DFT results

Calculations on polar orthorhombic (Pca2_1) Hf0.5Zr0.5O2, Ga on 3.12% of cation sites, Sc on 3.12% of cation sites, compensating O vacancies on 1.56% of O sites (at zero stress, single quasirandom Hf15Zr15GaScO63 supercell without domain walls, tensor axes: 1 long axis, 3 along P (P = 0 in fluorite)) with r2SCAN meta-GGA (remark: not checked against measurements) yield a piezoelectric charge constant d33 of -1.3 pm/V, a piezoelectric charge constant d31 of -3.8 pm/V, a piezoelectric charge constant d32 of -2.2 pm/V, a piezoelectric charge constant d15 of -3.5 pm/V, a piezoelectric charge constant d24 of 9.4 pm/V and a film piezoelectric modulus d33,f under substrate clamping, along c of -2.96 pm/V.
Calculations on polar orthorhombic (Pca21) HfO2 with Mg on 6.25% of the cation sites and Mo on 6.25% of the cation sites (stress-free, one quasi-random Hf28Mg2Mo2O64 cell, single domain, axis 1 the long one and 3 along the polarization as counted from fluorite) with DFT-LDA (remark: not checked against measurements) yield a piezoelectric charge constant d33 of -2.6 pm/V, a piezoelectric charge constant d31 of -3.1 pm/V, a piezoelectric charge constant d32 of -1.6 pm/V, a piezoelectric charge constant d15 of -2.6 pm/V, a piezoelectric charge constant d24 of 8.6 pm/V and a film piezoelectric modulus d33,f under substrate clamping, along c of -4.02 pm/V.
Calculations on polar orthorhombic (Pca21) Hf0.5Zr0.5O2 with Ag on 6.25% of the cation sites and compensating vacancies on 4.69% of the O sites (stress-free, one quasi-random Hf15Zr15Ag2O61 cell, single domain, axis 1 the long one and 3 along the polarization as counted from fluorite) with DFT-LDA (remark: not checked against measurements; functionals disagree widely) yield a piezoelectric charge constant d33 of -2.3 pm/V and a film piezoelectric modulus d33,f under substrate clamping, along c of -2.53 pm/V.
Calculations on the polar Pca2₁ phase of Hf0.5Zr0.5O2 with 6.25 cat.% Ba and 6.25 cat.% W (at zero stress, single quasirandom Hf14Zr14Ba2W2O64 supercell without domain walls, tensor axes: 1 long axis, 3 along P (P = 0 in fluorite)) with r2SCAN meta-GGA (remark: not checked against measurements; uncertain, as one strain is very soft) yield a piezoelectric charge constant d33 of -3.2 pm/V, a piezoelectric charge constant d31 of -15.1 pm/V, a piezoelectric charge constant d32 of -2.4 pm/V, a piezoelectric charge constant d15 of -11.5 pm/V and a piezoelectric charge constant d24 of 11.4 pm/V.
With DFT (PBEsol), we obtain for polar orthorhombic (Pca21) HfO2 with S on 1.56% of the anion sites (stress-free, Hf32O63S cell, single domain, axis 1 the long one and 3 along the polarization as counted from fluorite) (remark: not checked against measurements) a piezoelectric charge constant d33 of -2.4 pm/V, a piezoelectric charge constant d31 of -2.4 pm/V, a piezoelectric charge constant d32 of -1.9 pm/V, a piezoelectric charge constant d15 of -2.5 pm/V, a piezoelectric charge constant d24 of 8.0 pm/V and a film piezoelectric modulus d33,f under substrate clamping, along c of -3.81 pm/V.
Calculations on polar orthorhombic Hf0.25Zr0.75O2 (space group 29) with cation-site Mg at 6.25% and compensating O vacancies on 3.12% of the O sublattice (at zero stress, single quasirandom Zr23Hf7Mg2O62 supercell without domain walls, tensor axes: 1 long axis, 3 along P (P = 0 in fluorite)) with DFT (PBEsol) (remark: not checked against measurements) yield a piezoelectric charge constant d33 of -1.0 pm/V, a piezoelectric charge constant d31 of -0.2 pm/V, a piezoelectric charge constant d32 of -2.7 pm/V, a piezoelectric charge constant d15 of 0.1 pm/V, a piezoelectric charge constant d24 of 10.9 pm/V and a film piezoelectric modulus d33,f under substrate clamping, along c of -2.01 pm/V.